## TiTa<sub>2</sub>Si<sub>2</sub>C<sub>5</sub> (P3m1)
PET-MAD-S 1.6 (machine-learned potential) results
volume: 12 Å³ per atom

## Cu<sub>2</sub>ZnSiS<sub>2</sub>Se<sub>2</sub> (Fmm2), -3% biaxial strain parallel to (001)
MACE-MPA-0 (machine-learned potential) results
strain-induced change in total energy: 9.054 meV per atom
avg. in-plane stress (+ = tension): -2.467 GPa